Calculated properties

Sc4CoAu2Ga (R-3m) | r2SCAN | volumetric mass density: 8.007 g cm⁻³ | mean nearest-neighbor separation: 2.789 angstrom | unit cell dimension a: 4.702 angstrom | c: 22.83 angstrom | mean Au-site bond distance (CN = 14): 3.065 angstrom
Sr2Ga2Bi (Cmmm), +2% isotropic strain within the (001) plane | r2SCAN | unit cell dimension a: 4.397 angstrom | cell length b: 15.21 angstrom | c: 4.504 angstrom | volumetric mass density: 5.772 g cm⁻³ | mean nearest-neighbor separation: 3.008 angstrom | shortest Bi–neighbor distance in the first coordination shell: 3.198 angstrom
C22H8NiO6S12 (P21/c), P = 3 GPa | HSE06+D3(BJ) | theoretical energy band gap: 0.84 eV
ordered AgCd0.5Zn1.5GaS4 (P1), P = 4 GPa | PBEsol | volume: 19.7 Å^3/atom
SrAuPb2Ge (I4mm) | LDA | mean density of states in a window of roughly ±0.2 eV centred on EF: 0.432 states/eV per atom
LaNiCoSn2 (P4/nmm) | r2SCAN | mean density of states in a window of roughly ±0.2 eV centred on EF: 0.684 states/eV per atom | spin polarisation of the electronic states near the Fermi level: -15.98 % | largest atomic spin magnetic moment: 1.239 Bohr magnetons
Hf3NiN (Cmcm) | WC (remark: doubtful: it includes the strain energy of another functional's geometry) | ΔHf: -1.17 eV/atom
Ca2MnSe3 (Cmcm), ferromagnetic order | HSE12s | theoretical energy band gap: 2.32 eV
Cd5ZnS5Se (Cm) | GLLB-SC | orientationally averaged effective hole mass (harmonic average): 0.463 mₑ
RhCo6Pt (P-6m2) | PBEsol | volume: 11.5 Å^3/atom
WGe2 (Fddd) | PBEsol | volume: 15.0 Å^3/atom
ordered Hg0.75Zn0.25S (Amm2), Imm2 site ordering | PET-OMat-S (machine-learned potential) | ΔHf: -0.28 eV/atom